Simulation summary

Compound	Symmetry	Case	Method	Remark	Result	measured
FePt2Au	P4/mmm	(110) surface, 3.9 Å film	r²SCAN+SOC	-	near-Fermi-level density of states (DOS, window half-width ≈ 0.2 eV) 0.754 states/eV per atom; largest local spin magnetic moment μ<sub>spin</sub> 3.417 μB; largest magnitude of the atomic orbital moment μ<sub>L</sub> 0.097 μB	-
CdZn<sub>2</sub>O<sub>3</sub>(100) surface	I-4m2	9.9 Å thick layer	r²SCAN+D4	-	electron affinity (EA) 4.88 eV	-
BiTaO<sub>4</sub>	Pnc2	antimony substitutional on bismuth (SbBi), 1 of 4 replaced	r²SCAN+D3(BJ)-ATM	-	substitution energy 0.40 eV	-
Hf<sub>2</sub>ZrSiC<sub>4</sub>(11-20) surface	P3m1	5.2 Å thick layer	DFT-r2SCAN	-	calculated minimum direct band gap 0.777 eV	-
stannite Cu<sub>2</sub>HgSnSe<sub>4</sub>	-	tellurium substitutional on selenium (TeSe), 1 of 16 replaced	HSEsol	-	calculated widest gap in the density of states around E<sub>F</sub> 0.331 eV; calculated E<sub>LUMO</sub> − E<sub>HOMO</sub> 0.331 eV	undoped Cu2HgSnSe4 (stannite, I-42m): band gap 0.17 eV (300 K, direct)
CuGaO<sub>2</sub>	Cmcm	-	DFT-r2SCAN	-	lattice parameter along the a axis 2.973 Å; cell parameter along the b axis 5.150 Å; c-axis lattice parameter 11.46 Å; mass per unit volume 6.255 g/cc; average nearest-neighbor distance 1.890 Å; Ga–neighbour distance averaged over the 6 closest atoms 1.992 Å	CuGaO2 (R-3m): density 6.034 g/cm³ (X-ray)
TaCo<sub>2</sub>Al<sub>5</sub>(100) surface	I4/mmm	5.8 Å thick layer	EAM (force field)	-	specific surface energy 1.22 J m-2	-
ordered Hf<sub>0.6</sub>Ti<sub>0.4</sub>Se<sub>2</sub>	C2/m	isolated sheet, 1L nanosheet	r²SCAN+D3(BJ)	-	electron affinity (EA) 5.38 eV	-
Suzuki-type Li<sub>6</sub>FeCl<sub>8</sub>	-	bromine substitutional on chlorine (BrCl) (6-fold site), 12.5% Br-doped	TPSS	-	near-E<sub>F</sub> spin polarization -100 %; net spin magnetic moment per cell 4 μB; largest local spin magnetic moment μ<sub>spin</sub> 3.533 μB	-
LaInPo2	Amm2	(010) surface, 8.9 Å film	HISS+SOC	-	ionization potential (IP) 4.46 eV	-
TaCoSi	F-43m	molybdenum substitutional on tantalum (MoTa), 1 of 8 replaced	TM	doubtful: the moment doesn't fit the electron count, so bands are partly filled on this k-mesh	net spin magnetic moment per cell 0.553 μB; largest local spin magnetic moment μ<sub>spin</sub> 0.067 μB	-
TaIrSi	Pnma	tungsten substitutional on tantalum (WTa), 1 of 8 replaced	DFT-HSE06	-	substitution energy 1.64 eV	-
ordered WGe<sub>0.5</sub>Si<sub>1.5</sub>	P2<sub>1</sub>/m	antimony substitutional on germanium (SbGe), 1 of 4 replaced	rMS-RPBEl	doubtful: it includes the strain energy of another functional's geometry	substitution energy 1.78 eV	-
Hf<sub>2</sub>ZrS<sub>3</sub>Se<sub>3</sub>	R3	-	GLLB-SC	-	calculated band gap 1.50 eV	-
Ca<sub>2</sub>PbI<sub>6</sub>	P-31m	-	rVV10	-	elastic constant C<sub>13</sub> 10.72 GPa; elastic constant C<sub>33</sub> 22.98 GPa; elastic constant C<sub>44</sub> 7.19 GPa; Poisson's ratio (Voigt–Reuss–Hill average) 0.292	-
Zr<sub>2</sub>TiRh<sub>3</sub>(001) surface	Immm	14.6 Å thick layer	DFT-HSE06	-	calculated band gap 0.00 eV	-
MnFe2Ni	P3m1	(11-20) surface, 7.3 Å film	DFT-HSE06	-	near-Fermi-level density of states (DOS, window half-width ≈ 0.2 eV) 0.299 states/eV per atom; near-E<sub>F</sub> spin polarization -6.31 %; largest local spin magnetic moment μ<sub>spin</sub> 4.373 μB	-
La<sub>8</sub>P<sub>3</sub>NS<sub>3</sub>	R-3m	selenium substitutional on sulfur (SeS), 1 of 6 replaced	DFT-r2SCAN	-	lattice parameter along the a axis 8.412 Å; c-axis lattice parameter 20.37 Å; average distance from the dopant site to its 6 nearest neighbors 3.037 Å; volume change per atom 0.836 %	-
ordered In<sub>0.875</sub>Ga<sub>0.125</sub>P	Cm	sulfur substitutional on phosphorus (SP) (site 5 of 8), 1 of 16 replaced	DFT-HSE06	-	calculated widest gap in the density of states around E<sub>F</sub> 0.970 eV; calculated E<sub>LUMO</sub> − E<sub>HOMO</sub> 0.000 eV	-
CaY<sub>2</sub>Au<sub>3</sub>	P4/mmm	-	TM	doubtful: it includes the strain energy of another functional's geometry	formation energy per atom -0.72 eV per atom	-
Zr3PtNiAuZn3	P3	neutral Au-on-Zr antisite, 27-atom cell, from the pure elements	DFT-PBEsol	-	ΔE<sub>f</sub> 1.63 eV	-
geikielite (MgTiO<sub>3</sub>)	R-3	gallium substitutional on magnesium (GaMg), 1 of 8 replaced	DFT-r2SCAN	-	net spin magnetic moment per cell 1 μB; largest local spin magnetic moment μ<sub>spin</sub> 0.110 μB	-
Li<sub>2</sub>MgZnN<sub>2</sub>(11-20) surface	R3m	8.7 Å thick layer	DFT-HSE06	-	specific surface energy 1.33 J m-2	-
TlHfSe<sub>2</sub>Cl(100) surface	P2<sub>1</sub>/m	8.2 Å thick layer	DFT-HSE06	-	average nearest-neighbor distance 2.655 Å; film thickness measured between the outermost atomic centers 6.358 Å; shortest interatomic distance 2.415 Å	-